crystal, space group, functional, result
Cu2 In3 Zr3, P-62m, r²SCAN, EFG tensor eigenvalue Vzz for Zr 6.76 ×10²¹ V/m²; EFG asymmetry parameter η at the Zr site 0.33; Zr quadrupolar coupling magnitude 28.8 MHz; Zr NQR frequency ν_NQR (highest line) 8.46 MHz; EFG tensor eigenvalue Vzz for Cu -2.62 ×10²¹ V/m²; EFG asymmetry parameter η at the Cu site 0.00
N2 P1 Ti4, Cmcm, r²SCAN, EFG tensor eigenvalue Vzz for P -2.58 ×10²¹ V/m²; EFG asymmetry parameter η at the P site 0.86; EFG tensor eigenvalue Vzz for N -1.40 ×10²¹ V/m²; EFG asymmetry parameter η at the N site 0.61; N quadrupolar coupling magnitude 0.694 MHz; N NQR frequency ν_NQR (highest line) 0.627 MHz